DFT results

We ran PBEsol on titanium monosilicide in Cmcm and found that its shear sound speed (polycrystalline) is 4.725 km s⁻¹ and its Debye temperature from elastic wave velocities is 639.6 K.

We ran PBEsol on S1 Sc1 Te3 Tl2 Y1 in Pm and found that its shear sound speed (polycrystalline) is 1.812 km s⁻¹ and its Debye temperature from elastic wave velocities is 193.3 K.